First-principles data

Q: What does DFT-PBEsol give for the (11-20) surface plane of wurtzite aluminium antimonide (6.5 Å film)?
A: The ionization energy is 5.1 eV.
Experiment gives AlSb (phase not stated) an ionisation energy of 5.22 eV (photothreshold).

Q: What does DFT-PBE give for the (110) surface of ScInN2 (P4/mmm) (9.1 Å film)?
A: The ionization energy is 3.8 eV.

Task: estimate the PBE+D3(BJ) result for the (001) surface plane of RbF (rubidium fluoride) (Fm-3m) (13.7 Å film).
Answer: ionization energy 5.7 eV

Q: What does DFT-PBE give for the (010) surface plane of GeSc₂SeTe₃ (Imm2) (8.8 Å film)?
A: The ionization energy is 4.6 eV.

Q: What does PBE+D3 give for the (100) surface plane of Al₅P₃As₂ (Imm2) (3.9 Å film)?
A: The ionization energy is 6.1 eV.

Task: estimate the HSE06@PBE result for a two-dimensional (2D) nanosheet of WSeTe (P-3m1) (2 layers).
Answer: ionization energy 5.3 eV

Task: estimate the DFT-PBE result for the (10-11) surface of CaAl2Ge2 (P-3m1) (6.5 Å film).
Answer: ionization energy 4.2 eV

Q: What does HSE06@PBE give for the (11-20) surface plane of AlIn₂Sb₃ (P3m1) (6.8 Å film)?
A: The ionization energy is 5.0 eV.